First-principles data

Crystal & Symmetry & Method & Result \\
\hline
Br$_2$PtSe$_2$ & C2/m & r2SCAN+rVV10 & density-of-states mass m$_d$* for holes 1.4 m0; VB effective density of states at 300 K 4.4e+19 cm⁻³; ΔE(VB1–VB2) 0.17 eV \\
C$_{13}$H$_{10}$Ag$_3$As$_2$NO$_5$ & P$\bar{1}$ & r2SCAN+rVV10 & density-of-states mass m$_d$* for holes 5.4 m0; VB effective density of states at 300 K 3.1e+20 cm⁻³; ΔE(VB1–VB2) 0.11 eV \\
RuBi4Br2 & C2/m & r2SCAN+rVV10 & density-of-states mass m$_d$* for holes 7.0 m0; VB effective density of states at 300 K 4.6e+20 cm⁻³; ΔE(VB1–VB2) 0.21 eV \\
Nb$_2$O$_5$ & P2$_1$/m & r2SCAN+rVV10 & density-of-states mass m$_d$* for holes 3.9 m0; VB effective density of states at 300 K 1.9e+20 cm⁻³; ΔE(VB1–VB2) 0.00 eV \\
CsH$_4$N$_2$Rb & Pm & r2SCAN+rVV10 & density-of-states mass m$_d$* for holes 4.7 m0; VB effective density of states at 300 K 2.6e+20 cm⁻³; ΔE(VB1–VB2) 0.19 eV \\
HfS$_3$Sn & P2$_1$/m & r2SCAN+rVV10 & density-of-states mass m$_d$* for holes 0.64 m0; VB effective density of states at 300 K 1.3e+19 cm⁻³; ΔE(VB1–VB2) 0.68 eV \\
Br$_{12}$Ca$_5$Mg & C2/m & r2SCAN+rVV10 & density-of-states mass m$_d$* for holes 1.6 m0; VB effective density of states at 300 K 5.1e+19 cm⁻³; ΔE(VB1–VB2) 0.29 eV \\
Dy(NO$_3$)$_3$ & P2$_1$/c & r2SCAN+rVV10 & density-of-states mass m$_d$* for holes 11 m0; VB effective density of states at 300 K 9e+20 cm⁻³; ΔE(VB1–VB2) 0.00 eV \\
Sr5CaBr12 & C2/m & r2SCAN+rVV10 & density-of-states mass m$_d$* for holes 1.3 m0; VB effective density of states at 300 K 3.9e+19 cm⁻³; ΔE(VB1–VB2) 0.37 eV \\
C7H5N4Tl & C2/c & r2SCAN+rVV10 & density-of-states mass m$_d$* for holes 4.2 m0; VB effective density of states at 300 K 2.2e+20 cm⁻³; ΔE(VB1–VB2) 0.00 eV \\
AsAuSe & P2$_1$/c & r2SCAN+rVV10 & density-of-states mass m$_d$* for holes 1.7 m0; VB effective density of states at 300 K 5.3e+19 cm⁻³; ΔE(VB1–VB2) 0.01 eV \\
GdSeAt & Pmmn & r2SCAN+rVV10 & density-of-states mass m$_d$* for holes 1.4 m0; VB effective density of states at 300 K 4e+19 cm⁻³; separation of the two highest valence bands in the VBM spin channel 0.03 eV \\
BiBrCd & Cm & r2SCAN+rVV10 & density-of-states mass m$_d$* for holes 1.5 m0; VB effective density of states at 300 K 4.8e+19 cm⁻³; ΔE(VB1–VB2) 0.49 eV \\
B$_2$F$_8$Mg & C2/m & r2SCAN+rVV10 & density-of-states mass m$_d$* for holes 14 m0; VB effective density of states at 300 K 1.4e+21 cm⁻³; ΔE(VB1–VB2) 0.03 eV \\
Pr(HPO3)(H2PO2)·2H2O & P212121 & r2SCAN+rVV10 & density-of-states mass m$_d$* for holes 5.8 m0; VB effective density of states at 300 K 3.5e+20 cm⁻³; ΔE(VB1–VB2) 0.00 eV \\
C$_7$H$_7$NO$_6$Zn & C2/c & r2SCAN+rVV10 & density-of-states mass m$_d$* for holes 13 m0; VB effective density of states at 300 K 1.1e+21 cm⁻³; ΔE(VB1–VB2) 0.00 eV \\
BrClRh$_2$Se$_2$ & Cm & r2SCAN+rVV10 & density-of-states mass m$_d$* for holes 2.3 m0; VB effective density of states at 300 K 8.6e+19 cm⁻³; ΔE(VB1–VB2) 0.30 eV \\
NiSb$_2$Se$_4$ & C2/m & r2SCAN+rVV10 & density-of-states mass m$_d$* for holes 3.1 m0; VB effective density of states at 300 K 1.3e+20 cm⁻³; separation of the two highest valence bands in the VBM spin channel 0.09 eV \\
In$_2$S$_3$TeZn & P2/m & r2SCAN+rVV10 & density-of-states mass m$_d$* for holes 1.5 m0; VB effective density of states at 300 K 4.8e+19 cm⁻³; ΔE(VB1–VB2) 0.01 eV \\
C16H12CdN2O8 & P2/c & r2SCAN+rVV10 & density-of-states mass m$_d$* for holes 18 m0; VB effective density of states at 300 K 1.9e+21 cm⁻³; ΔE(VB1–VB2) 0.00 eV \\
BrGdI & Pm & r2SCAN+rVV10 & density-of-states mass m$_d$* for holes 7.2 m0; VB effective density of states at 300 K 4.8e+20 cm⁻³; separation of the two highest valence bands in the VBM spin channel 0.10 eV \\
F$_3$HTl$_2$ & Immm & r2SCAN+rVV10 & density-of-states mass m$_d$* for holes 4.1 m0; VB effective density of states at 300 K 2.1e+20 cm⁻³; ΔE(VB1–VB2) 0.77 eV \\
Br$_3$LiMn & P2$_1$/m & r2SCAN+U+rVV10 & density-of-states mass m$_d$* for holes 2.8 m0; VB effective density of states at 300 K 1.2e+20 cm⁻³; separation of the two highest valence bands in the VBM spin channel 0.15 eV \\
FeH2Cl2 & Cccm & r2SCAN+U+rVV10 & density-of-states mass m$_d$* for holes 6.3 m0; VB effective density of states at 300 K 4e+20 cm⁻³; separation of the two highest valence bands in the VBM spin channel 0.00 eV \\